With rev-vdW-DF2, we obtain for the elementary step Ru(cyclo[CH2CHCHCHCHCH])(ads) → Ru(ads) + cyclo[CH2CHCHCHCHCH](ads) on Ru(10-15) at an O precoverage of 11.8 nm⁻² (simulation cell of 1.35 nm² in the surface plane) (remark: this method missed its lab check on clean surfaces' barriers; the layer rearranges into a higher form than its reference, and a lower one may exist; an adsorbed state may be short-lived; the barrier may be too high, as the path starts above the reactants' lowest state; the search may have missed a lower arrangement of the layer; a lower path may have been missed; only an estimate, as no saddle converged) a reverse activation barrier from the separately adsorbed products of 1.44 eV.